Computed values

Task: estimate the r2SCAN result for AgSn$_2$(PO$_4$)$_3$ (R-3, rhombohedral).
Answer: volume 13.2 Å³ per atom

Task: estimate the r2SCAN result for Zr$_3$Ag$_5$ (P4/mmm, tetragonal).
Answer: formation energy -0.02 eV per atom

Q: What does r2SCAN give for VSi (P2$_1$3, cubic)?
A: The unscreened plasma energy of free electrons is 3.62 eV, the lowest plasmon is 20.63 eV, the sunlight absorbed by an opaque piece is 45 %, the daylight through a 10 nm film is 24 % and the mean interband ε2 from 800 to 2500 nm is 34.

Q: What does r2SCAN+U give for Cs$_3$FeO$_3$ (P2$_1$/c, monoclinic)?
A: The shear modulus is 11.4 GPa, the Young's modulus is 30.1 GPa, the Poisson ratio is 0.32, the density is 5.00 g/cm³, the hydrostatic bulk modulus is 26.8 GPa and the universal anisotropy index is 0.83.

Task: estimate the r2SCAN result for Na3Sr2RuO6 (C2/m).
Answer: mean Bader charge (Na) 0.86 e, mean Bader charge (Sr) 1.55 e, mean Bader charge (Ru) 2.04 e and mean Bader charge (O) -1.29 e

Task: estimate the r2SCAN result for Zr3Co8Pt (R3m) (remark: metallic, and in good metals electrons carry most of the heat).
Answer: bulk over shear modulus 2.95, longitudinal sound speed 5.17 km/s, transverse sound speed 2.50 km/s, mean sound speed 2.81 km/s, Debye temperature 350 K and minimum lattice thermal conductivity 0.99 W/(m K)

Q: What does r2SCAN+rVV10 give for RbKPdAs (Ama2, orthorhombic)?
A: The mean Bader charge (Rb) is 0.71 e, the mean Bader charge (K) is 0.75 e, the mean Bader charge (Pd) is -0.47 e and the mean Bader charge (As) is -0.98 e.

Q: What does r2SCAN give for Y$_6$InP$_2$Se$_3$ (C2/m, monoclinic)?
A: The interband ε2 (0.5 eV) is 26, the interband ε2 (0.75 eV) is 16, the interband ε2 (1 eV) is 14, the interband ε2 (1.25 eV) is 13, the interband ε2 (1.5 eV) is 10 and the interband ε2 (2 eV) is 6.3.